Computed values

DD-r2SCAN gives Zr_Hf–H_i in baddeleyite-type HfO2 (spin state with total moment 1 μB for defect charge 0 and 0 μB for defect charge -1, metastable form of the defect at charge 0) (remark: one charge is never the lowest (negative U); such values missed their lab check) a Franck–Condon shift dFC in charge state 0, from the geometry of charge state -1 of 1.74 eV, a SHR in charge state 0, from the geometry of charge state -1 of 46, an effective harmonic phonon energy of the q = 0 potential energy curve in the 0/-1 configuration coordinate diagram of 34 meV, a Franck–Condon shift dFC in charge state -1, from the geometry of charge state 0 of 2.11 eV, a SHR in charge state -1, from the geometry of charge state 0 of 44 and an effective harmonic phonon energy of the q = -1 potential energy curve in the 0/-1 configuration coordinate diagram of 45 meV.
r2SCAN gives Mg on Si's site next to Sn on Si's site in alpha-quartz SiO2 (P3221) (net spin 2 μB at charge +2 and 1 μB at charge +1, in a metastable form at charge +1) (remark: it has rearranged away from the named sites; the same atoms are lower as another defect; one charge would lose its carrier to a band; from an extrapolated curve; such values missed their lab check) a Franck–Condon shift dFC in charge state +2, from the geometry of charge state +1 of 0.84 eV and a SHR in charge state +2, from the geometry of charge state +1 of 22.
DD-r2SCAN gives the N_i defect in β-Si3N4 (spin state with total moment 1 μB for defect charge -2 and 0 μB for defect charge -3, metastable form of the defect at charge -3) (remark: one charge is never the lowest (negative U); such values missed their lab check) a Franck–Condon shift dFC in charge state -2, from the geometry of charge state -3 of 1.32 eV, a SHR in charge state -2, from the geometry of charge state -3 of 18, an effective harmonic phonon energy of the q = -2 potential energy curve in the -2/-3 configuration coordinate diagram of 68 meV, a Franck–Condon shift dFC in charge state -3, from the geometry of charge state -2 of 1.48 eV, a SHR in charge state -3, from the geometry of charge state -2 of 20 and an effective harmonic phonon energy of the q = -3 potential energy curve in the -2/-3 configuration coordinate diagram of 71 meV.
r2SCAN gives the Si_i defect in 4H-SiC (net magnetization 1 μB (q = +3), 0 μB (q = +2)) (remark: one charge is never the lowest (negative U); such values missed their lab check) a Franck–Condon shift dFC in charge state +3, from the geometry of charge state +2 of 0.36 eV, a SHR in charge state +3, from the geometry of charge state +2 of 4.6, an effective harmonic phonon energy of the q = +3 potential energy curve in the +3/+2 configuration coordinate diagram of 70 meV, a Franck–Condon shift dFC in charge state +2, from the geometry of charge state +3 of 0.33 eV, a SHR in charge state +2, from the geometry of charge state +3 of 4.3 and an effective harmonic phonon energy of the q = +2 potential energy curve in the +3/+2 configuration coordinate diagram of 68 meV.
HISS predicts that As on N's site next to a vacancy of Ga in wurtzite GaN (P63mc) (net spin 1 μB at charge -2 and 0 μB at charge -3) (remark: such values missed their lab check) has a Franck–Condon shift dFC in charge state -2, from the geometry of charge state -3 of 0.56 eV, a SHR in charge state -2, from the geometry of charge state -3 of 14, an effective harmonic phonon energy of the q = -2 potential energy curve in the -2/-3 configuration coordinate diagram of 32 meV, a Franck–Condon shift dFC in charge state -3, from the geometry of charge state -2 of 0.57 eV, a SHR in charge state -3, from the geometry of charge state -2 of 15 and an effective harmonic phonon energy of the q = -3 potential energy curve in the -2/-3 configuration coordinate diagram of 31 meV.
DD-r2SCAN gives the Mn_Si defect in Si (net magnetization 4 μB (q = -1), 5 μB (q = -2)) (remark: such values missed their lab check) a Franck–Condon shift dFC in charge state -1, from the geometry of charge state -2 of 0.10 eV, a SHR in charge state -1, from the geometry of charge state -2 of 5.1, an effective harmonic phonon energy of the q = -1 potential energy curve in the -1/-2 configuration coordinate diagram of 19 meV, a Franck–Condon shift dFC in charge state -2, from the geometry of charge state -1 of 0.10 eV, a SHR in charge state -2, from the geometry of charge state -1 of 5.1 and an effective harmonic phonon energy of the q = -2 potential energy curve in the -1/-2 configuration coordinate diagram of 19 meV.